crystal, system, functional, remark, "lowest segregation energy, referenced to a substitutional site in bulk Cu (negative values favour segregation) [eV]"
Pd at the Σ13 (431)[-111] STGB in fcc Cu, one solute atom per 0.98 nm², PBEsol, the same calculation in r2SCAN missed its lab check, -0.31